Calculated properties

crystal & space group & method & C$_{abs}$/V of a small sphere in water (400–700 nm) [μm²/μm³] & C$_{abs}$/V of a small sphere in water (700–1350 nm) [μm²/μm³] \\
\hline
hexagonal Mg$_2$PtGe & P6$_3$/mmc & r²SCAN & 15 & 3.8 \\
SrPdIn2Ge & I4mm & r²SCAN & 14 & 6.9 \\